First-principles data

- the reaction Al(C2H5)Cl2* → AlCl2* + C2H5* on Al-terminated Al3Ti(110): optB88-vdW//rev-vdW-DF2 (remark: this method puts whole depositions too far uphill) ΔEr (each adsorbed species calculated separately) 0.34 eV
- Al(CH₃)* + H* → Al* + CH₄* on the Al-terminated Al₃Ta(110) surface: optB88-vdW//rev-vdW-DF2 (remark: this method puts whole depositions too far uphill) ΔEr (each adsorbed species calculated separately) -0.58 eV
- dissociation step *Ti(NH₂)Br₂ → *TiBr₂ + *NH₂ on the (100) facet of TiN terminated by both N and Ti: r2SCAN+rVV10//rev-vdW-DF2 (remark: this method puts whole depositions too far uphill) ΔEr (each adsorbed species calculated separately) 1.12 eV
- fully H-covered 4H-SiC(0001) with one adatom on each top Si site, reaction Si-H* + Hf(NMe2)4 → Si-NMe2* + HfH(NMe2)3 (Hf(NMe2)4 = tetrakis(dimethylamido)hafnium), 0.98 nm² cell: optB88-vdW//r2SCAN+rVV10 (remark: not checked against measurements; on the hexagonally stacked one of this polytype's two terraces; the gaseous product is hardly bound there) reaction energy before product desorption, relative to the separated reactants 1.20 eV